* ordered GaAs0.4Sb0.6 (space group I-4m2), (100)-oriented surface, 4.2 Å thin film: r²SCAN+rVV10 specific surface energy 0.60 J m⁻²